Ge₂SiN₄ (P2₁/m), -3% biaxial strain in the (001) plane; SevenNet-0 (machine-learned potential); volume 11.5 Å³/atom
Y3Sc2AlN6 (P2/m); r²SCAN; volume 12.8 Å³/atom
TiTaWCo9 (P4mm); SevenNet-0 (machine-learned potential) (remark: without LO-TO splitting); highest zone-center phonon 229 cm-1
HfWO₅ (C2/m), Cm order with 86% unlike pairs; PBE (remark: doubtful: it includes the strain energy of another functional's geometry); energy relative to the Pm order -79.21 meV/atom
ZrMnCu₂ (P4mm), on the lattice of ZrTiCu2; r²SCAN; magnetic moment 1.15 μB/atom
IrRhCo₂ (Cm), -1% uniaxial strain along [010]; PBEsol; density of states within about 0.2 eV of the Fermi level 1.442 states/eV per atom; mean Fermi velocity 3.072 10⁵ m/s; spin polarisation near the Fermi level -1.62 %; largest spin moment on one atom 1.142 μB; energy relative to the unstrained cell 1.723 meV/atom; uniaxial stress, positive in tension -4.417 GPa
rhombohedral BaTiO₃; r²SCAN; energy relative to the Pm-3m structure -5.59 meV/atom
Ge₂Si (Imm2); LDA; volume 21.0 Å³/atom